First-principles data

- hexagonal HgSnSeTe [P63mc]: LDA (remark: doubtful: the gap is so narrow that the bands may be inverted) hole effective mass (harmonic mean over directions) 0.303 m_e
- C20F14N4 [P-1], at 3 GPa: WC (remark: doubtful) hole effective mass (harmonic mean over directions) 5.990 m_e
- monoclinic BaSiSb2O8 [C2/m], on the lattice of BaSiP2O8: r²SCAN (remark: doubtful) hole effective mass (harmonic mean over directions) 1.191 m_e
- triclinic Mg4ZnS4Se [P1]: PBEsol hole effective mass (harmonic mean over directions) 0.591 m_e